{"formula": "HgF2 (111)/rhombohedral Al2O3 (0001) stack", "xc": "r2SCAN+rVV10 with HSE06 band edges", "valence offset (film less substrate) [eV]": -0.402, "conduction offset (film less substrate) [eV]": -6.11}
{"formula": "Mn3CoNi2", "sg": "P4/mmm", "xc": "r2SCAN meta-GGA", "density [g/cm³]": 7.77, "energy above competing phases [meV/atom]": 9, "cohesive energy [eV/atom]": 4.23, "states at Fermi level [per eV per atom]": 0.16}
{"formula": "Si0.9375Sn0.0625/Si0.96875Ge0.03125 on Si(001)", "xc": "HSE06 + SOC", "electron barrier from the first layer into the second [eV]": 0.0275, "hole barrier from the first layer into the second [eV]": 0.224, "calculated first layer's gap [eV]": 0.846, "calculated second layer's gap [eV]": 1.10}
{"formula": "film of YAlO3 (001) on Si (110)", "xc": "r2SCAN+rVV10", "work of separation [J/m²]": 2.16, "shortest distance across [Å]": 1.77, "interface dipole [eV]": -2.59}
{"formula": "film of TiW (100) [bcc (100)] on SnO2 (100)", "xc": "r2SCAN+rVV10", "shortest distance across [Å]": 1.89, "interface dipole [eV]": -1.91}
{"formula": "Fm-3m NaI(100) on P4/nmm Ba2OTe(001)", "xc": "r2SCAN+rVV10 with HSE06 band edges", "valence offset (film less substrate) [eV]": -1.66, "conduction offset (film less substrate) [eV]": 0.394}
{"formula": "interface of Ga0.125In0.875As with Al0.5In0.5As, coherently strained to (001)-oriented In0.625Al0.375As", "xc": "HSE06 + SOC", "electron barrier from the first layer into the second [eV]": 0.666, "hole barrier from the first layer into the second [eV]": 0.324, "calculated first layer's gap [eV]": 0.362, "calculated second layer's gap [eV]": 1.35}
{"formula": "Pca21 HfO2(100) on P2/c ScTaO4(010)", "xc": "r2SCAN+rVV10", "work of separation [J/m²]": 2.68, "shortest distance across [Å]": 2.07, "interface dipole [eV]": 0.916}
{"formula": "film of InAs (111)A on Sb2Te3 (0001)", "xc": "r2SCAN+rVV10", "work of separation [J/m²]": 0.403, "shortest distance across [Å]": 3.18, "interface dipole [eV]": 0.111}
{"formula": "SnSe (100) (Pnma) with a Ti5Si3 (10-10) overlayer", "xc": "r2SCAN+rVV10 with HSE06 band edges", "remark": "this method failed a lab check: a barrier's change between two metals on one substrate", "electron barrier [eV]": -0.166, "hole barrier [eV]": 1.15}
{"formula": "MoO3 (100) with a Pd7Se2 (10-1) overlayer", "xc": "r2SCAN+rVV10 with HSE06 band edges", "remark": "this method failed a lab check: a barrier's change between two metals on one substrate", "electron barrier [eV]": 0.279, "hole barrier [eV]": 2.92}
{"formula": "Fm-3m NaI(100) on R-3m Ba2NF(10-14)", "xc": "r2SCAN+rVV10", "work of separation [J/m²]": 0.304, "shortest distance across [Å]": 2.44, "interface dipole [eV]": 0.568}